monoclinic Pd3NiGe2Si2 in #6 by LAK => density of states within about 0.4 eV of the Fermi energy 0.258 states/eV per atom